First-principles data

| crystal | space group | case | method | remark | result |
|---|---|---|---|---|---|
| hcp Au | P63/mmc | -1% uniaxial strain along [11-20] | EAM (force field) | - | strain-induced change in total energy 0.502 meV atom⁻¹; uniaxial stress (tension positive) -0.940 GPa |
| MgY2Te4 | R-3m | - | rVV10 | without LO-TO splitting | maximum zone-center phonon frequency (no LO-TO splitting) 225 cm^-1 |
| AlLiMgZn3 | R3m, No. 160 | - | r2SCAN | doubtful | DOS within ~0.4 eV of E_F 0.227 states/eV per atom |
| Al2As3Ga2Sb | Amm2, No. 38 | - | HSE03 | - | calculated band-gap energy 0.93 eV |